compound, space group, system, theory, remark, result, experimental value
Fe3Li2F8, P-1, -, HSE, -, largest atomic magnetic moment 3.46 μ_B; net magnetization 0.32 T; min(E_non-FM) − EFM -15 meV per magnetic atom, -
Na2Ti6O13, C2/m, "gap: HSE06, wavelength: 589, thickness: 500", "an independent-particle absorption spectrum (r²SCAN, shifted to HSE06's gap)", -, calculated blueshift of the optical absorption onset from the electronic band gap 0.00 eV; real part of the complex refractive index at 589 nm 2.17; optical birefringence at 589 nm 0.119, -
TiCu4Se4, I-42m, -, r²SCAN+rVV10, -, total magnetic moment per atom 0.0 Bohr magnetons per atom, -
Ti2ZrO, Cmmm, (021) surface plane, r²SCAN, -, E_surf 2.0 J m⁻², -
Ta5Ga2As, Fmmm, -, "r²SCAN+rVV10, from the Fermi surface", -, mean plasma frequency 2.91 eV, -
sodalite-type C4A3, -, -, r²SCAN+U, -, total magnetic moment per atom 0.0 Bohr magnetons per atom, -
Cu2Nb, P6/mmm, -, r²SCAN, -, total magnetic moment per atom 0.0 Bohr magnetons per atom, -
ordered Mg0.5Cd0.25Zn0.25O, Pmn21, (110) surface plane, r²SCAN, -, E_surf 1.2 J m⁻², -
K2Sb4S7, C2/c, -, HSE06+D3, -, calculated Eg (direct) 2.09 eV; calculated E_gap with SO coupling 1.83 eV; density ρ 3.99 g/cm^3; ΔE vs. competing phases -3 meV/atom, -
freieslebenite (PbAgSbS3), -, -, HSE06 with spin-orbit coupling, -, calculated band gap 1.5 eV, band gap = 1.5 eV (freieslebenite)
ordered AlSb0.5P0.5, I-42d, (112) surface plane, r²SCAN+rVV10, -, E_surf 1.1 J m⁻², -
Li2Ti4O9, C2/m, -, r²SCANh, -, low-frequency dielectric constant 17, -
Na3LiWO5, P-1, -, r²SCAN, -, "lattice thermal conductivity κa at 300 K from r2SCAN BTE calculations 2.79 W/m-K; lattice contribution to the thermal conductivity along b at 300 K (Boltzmann transport, r2SCAN meta-GGA) 2.62 W/m-K; lattice thermal conductivity κL in the c direction at 300 K from the phonon BTE with the r2SCAN functional 2.08 W/m-K; mean free path above which phonons carry half of the heat at 300 K (Boltzmann transport, r²SCAN) 18.9 nm; direction-averaged phonon thermal conductivity of the isotopically pure crystal at 300 K from the Boltzmann transport equation with r2SCAN 2.54 W/m-K; relative weight of four-phonon processes in the scattering of heat-conducting phonons at 300 K (r2SCAN Boltzmann transport) 8.4 %", -
Li2SiSe3, Cmc21, -, r²SCAN+D4, -, atomic volume 23 Å^3/atom, -
Sn4As3, R-3m, -, isotropic Eliashberg theory in r²SCAN, -, isotropic Eliashberg Tc (r2SCAN) 0.7 K, superconducting temperature = 1.2 K (laitakarite type)
MgZn4Te5, P3m1, -, r²SCAN, -, bulk modulus 46 GPa, -
Ta2C, P-31m, (11-22) surface, r²SCAN, -, vacuum work function 3.9 eV, -
AuRh2Zr, Fm-3m, -, r²SCAN, -, ΔHf -0.6 eV per atom, -
TiSc8N6, R-3, (01-18) surface plane, r²SCAN, -, E_surf 2.2 J m⁻², -
InPdLi2, F-43m, -, "r²SCAN, from the optical spectrum", -, intraband plasma frequency 7.39 eV, -
Mg4Se3S, R3m, -, HSE, -, calculated Eg (direct) 3.69 eV, -
YRhGa, Pnma, -, isotropic Eliashberg theory in r²SCAN, -, isotropic Eliashberg Tc 1.6 K, -
Zr2N2S, P63/mmc, -, r²SCANh, without LO-TO splitting, top zone-centre optical mode 663 1/cm, -
zinc antimonate, P42/mnm, -, "Meep, on r²SCAN with the gap of HSE06", -, polarization contrast ratio of the wire grid at a wavelength of 248 nm 5.4 dB; optical transmittance of the wire grid at a wavelength of 248 nm 80 %, -
GaCd2CuTe4, I-42m, -, r²SCAN, -, bulk modulus 46 GPa, -
CrAgO4, P-1, temperature: 300, Boltzmann equation in the hybrid HSE06, -, "avg. phonon linewidth/frequency (300 K, BTE, HSE06) 6.29 %; fractional contribution of the wave-like channel to κph at T = 300 K (BTE, HSE06 force constants) 23.15 %", -
Sn2Te5, C2/m, -, HSEsol, -, ΔHf -0.1 eV per atom, -
GaInSeS2, Cmc21, -, HSE, -, calculated Eg (direct) 2.53 eV, -
Y3AsSe2, Immm, -, r²SCAN, -, total magnetic moment per atom 0.0 Bohr magnetons per atom, -
GaZn3CuS5, P1, -, r²SCAN, -, density ρ 4.23 g/cm^3; ΔE vs. competing phases 12 meV/atom; E_coh 3.44 eV per atom, -
ilmenite-type VCuO3, R-3, (20-25) surface plane, r²SCAN, -, E_surf 0.6 J m⁻², -
Na3AlP2, Ibam, -, Boltzmann equation in the hybrid HSE06, -, "fractional contribution of the wave-like channel to κph at T = 300 K (BTE, HSE06 force constants) 25.57 %; max-to-min anisotropy ratio of the phonon thermal conductivity at 300 K from HSE06 BTE calculations 1.58; κL along the lowest-κ direction at 300 K (HSE06, BTE) 1.11 W/m-K; avg. phonon linewidth/frequency (300 K, BTE, HSE06) 6.48 %; directionally averaged HSE06 κL at 300 K 1.37 W/m-K", -